Crystal	Case	Method	Remark	Number of free electrons per dopant atom
GaAlAs2 (P-4m2) with Te on 6.25% of the As sites (1.4×10²¹ cm⁻³)	ordered alloy, periodic array of neutral dopants, at the undoped r2SCAN lattice, no spin-orbit coupling	r²SCAN	not checked against measurements	1